Compound & Space group & Functional & Remark & Heat of formation [eV atom⁻¹] \\
\hline
Au$_{9}$Li & Pmmm & optPBE-vdW & - & -0.1 \\
Sc$_{3}$Ga & I4/mmm & PBEsol & - & -0.3 \\
Sc$_{6}$Zn$_{6}$SnSi$_{2}$ & C2/m & HSE06 & doubtful: it includes the strain energy of another functional's geometry & -0.4 \\
Ga2AlN2As & Imm2 & HSE06 & doubtful: it includes the strain energy of another functional's geometry & -0.4 \\